DFT results

aqueous Si-N bond scission in Si(NH2)3-NHSi(OH)3 (a cluster representing silicon nitride) by HF in the presence of H3O⁺, 3 further explicit waters, etchant at 1 mol/L, its parts already together, associative path by PBE0-D3(BJ)/SMD//B3LYP-D4 (remark: this method missed its lab check) -> Gibbs energy of the eighth transition state relative to the separated reactants (Si-N breaks, 25 °C) -100.5 kJ/mol, Gibbs energy of the product complex relative to the separated reactants (25 °C) -180.2 kJ/mol